{"formula": "interstitial O near the interface of amorphous HfO2 on amorphous In2O3", "case": "1.4 Å into the amorphous In2O3 from interface 1, bonded to 2 In + 1 O at charge +2, bonded to 4 In at charge -2", "xc": "HSE06", "remark": "one site in one model; a metastable level; the glass itself may hold the carrier; its depth differs with its charge; this method missed its lab check; includes rebonding", "vertical transition level relative to the a-In2O3 valence band maximum, q = +1 → 0 [eV]": 2.74, "Franck-Condon shift in the final state of the +1 → 0 charge transition [eV]": 1.81, "total mass-weighted displacement, +1/0 [amu^½ Å]": 25.0}
{"formula": "gallium(III) nitride", "case": "iridium interstitial (Ir(i)), charge -1, atom: Ga with 2 N at 1.86 to 1.90 Å and 1 Ir at 2.19 Å, 2.2 Å from the defect", "xc": "PBEsol ΔSCF on r²SCAN geometries", "remark": "such values missed their lab check, which had only other elements", "binding-energy shift of the Ga 2p photoemission peak from its position in the defect-free material [eV]": -0.40}
{"formula": "amorphous In-Ga-Zn oxide (In:Ga:Zn = 1:1:2)", "case": "O atom (bonded to 2 In, 1 Ga and 1 Zn; 2.71 Å from the defect) at an O vacancy with one H 3.4 Å away (charge -1; as H on metal; the missing O was bonded to 1 Ga and 3 Zn; the metals nearest to the vacant site are Zn at 1.5 Å, Ga at 1.6 Å, Zn at 2.8 Å, Zn at 3.3 Å and Zn at 3.4 Å)", "xc": "r²SCAN", "remark": "such values missed their lab check; a learned potential made the glass; metals trap two of the electrons, and in HSE06 such forms are almost never as stable as charge +1; the sign means little, as η is near 1", "¹⁷O quadrupolar coupling constant C_Q [MHz]": 3.01, "electric field gradient asymmetry parameter": 0.96}
{"formula": "gaseous NbCl5(py)", "case": "name: pentachloro(pyridine)niobium", "xc": "ωB97X-D3(BJ)", "widest Cl–Nb–N angle [°]": 180}
{"formula": "atomic H adsorbed on Al-terminated γ-TiAl(110) precovered with 8.8 H per nm²", "case": "1.37 nm² cell", "xc": "optB88-vdW//rev-vdW-DF2", "remark": "the same calculation in rev-vdW-DF2 missed its lab check on clean surfaces", "formation energy with H2(g) as the reference state [eV]": -0.25, "coverage-induced change in adsorption energy from the clean surface (positive if weaker) [eV]": 0.30}
{"formula": "amorphous GeO2", "case": "reaction Ge-O + NH3 → Ge-NH2 + H-O of one molecule with one Ge-O bond, mean over 3 typical bonds", "xc": "r²SCAN on r²SCAN+rVV10 geometries", "remark": "the same calculation in r2SCAN+rVV10 missed its lab check on reaction energies; a learned potential made the glass; at some sites the attacked bond doesn't fully break; at some sites it includes a lasting rearrangement of the glass", "reaction energy relative to the gas-phase molecule and the pristine glass (negative = exothermic) [eV]": 0.29}
{"formula": "short-circuited W(110)/Pca2_1-Hf0.5Zr0.5O2(001)/W(110) heterostructure", "case": "8 cation planes thick, ordered alloy, bcc W strained to fit the film, abrupt single-domain model, polarization counted from cubic fluorite, with Al in place of all the outermost cations and 1/2 O removed for each outermost cation at its top interface", "xc": "RPBE on r²SCAN+rVV10 geometries", "remark": "not checked against measurements; such voltages were far off in lab checks, mostly with the wrong sign", "built-in voltage Vbi (top minus bottom electron barrier, D = 0) [V]": 0.27}
{"formula": "amorphous In-Zn oxide (In:Zn = 1:3)", "case": "O atom (bonded to 4 Zn; 3.14 Å from the defect) at an O vacancy holding one H (charge -1; as H on metal; the missing O was bonded to 1 In and 3 Zn; nearest metals Zn at 1.9 Å, Zn at 2.0 Å, Zn at 2.1 Å, In at 2.2 Å and Zn at 3.1 Å)", "xc": "r²SCAN", "remark": "such values missed their lab check; a learned potential made the glass; it may ionize in a larger cell; metals trap two of the electrons, and in HSE06 such forms are almost never as stable as charge +1", "¹⁷O quadrupolar coupling constant C_Q [MHz]": -2.54, "electric field gradient asymmetry parameter": 0.68}
{"formula": "Ge substituting for Cu at the (101)[010] symmetric tilt grain boundary in θ-CuAl2", "case": "substituting for Cu 2.0 Å from the boundary plane, one solute atom per 0.92 nm²", "xc": "r²SCAN", "remark": "not checked against measurements; a lower structure of the clean boundary exists", "solute segregation energy, referenced to a substitutional site in bulk CuAl2 (negative values favour segregation) [eV]": 0.09}
{"formula": "Al_Si substitution at the coincidence-site-lattice interface between tetragonal MoSi2(110) and bcc Ta(110)", "case": "substituting on the most open Si site, one solute atom per 1.06 nm², matched at 3:7 surface cells, rotated by 24.7°, Ta strained by 1.4% and -3.1%", "xc": "r²SCAN", "remark": "not checked against measurements; an idealized interface, with no sites tried inside the Ta", "solute segregation energy, referenced to a substitutional site in bulk MoSi2 (negative values favour segregation) [eV]": 0.21}
{"formula": "homogeneous gas-phase protolytic reaction between MoO2Br2 and PH3 producing MoO2(PH2)Br and HBr", "xc": "transition-state theory with Eckart tunneling on CCSD(T)//ωB97X-D3(BJ)", "remark": "the same calculation in ωB97M-V missed its lab check on rates; its basis overbinds saddles with such heavy atoms, so the barrier is probably too low", "common logarithm of the high-pressure limiting rate coefficient in cm³ molecule⁻¹ s⁻¹ at 100 °C": -30.1, "common logarithm of the high-pressure limiting rate coefficient in cm³ molecule⁻¹ s⁻¹ at 200 °C": -26.5, "common logarithm of the high-pressure limiting rate coefficient in cm³ molecule⁻¹ s⁻¹ at 300 °C": -24.2, "common logarithm of the high-pressure limiting rate coefficient in cm³ molecule⁻¹ s⁻¹ at 400 °C": -22.4}
{"formula": "gallium(III) phosphide", "case": "defect pair of an oxygen-on-phosphorus substitution and a magnesium-on-gallium substitution (OP–MgGa), charge -2, Cs symmetry, local vibrational mode: the highest of 4", "xc": "r²SCAN", "Δω_harm (¹⁶O → ¹⁸O at the defect O) [cm-1]": -28.7}